Computed values

(111)-oriented MnPt$_{7}$ surface (space group Fm$\bar{3}$m)
functional: r2SCAN meta-GGA
surface energy σ: 1.68 J/m²